Computed values

matlockite-type barium fluoroiodide by r2SCAN+rVV10 and r2SCAN → position of the strongest infrared absorption band 195 1/cm, integrated IR intensity (strongest peak) 311 km/mol, infrared intensity sum 581 km/mol, maximum polar-mode LO frequency ωLO 309 1/cm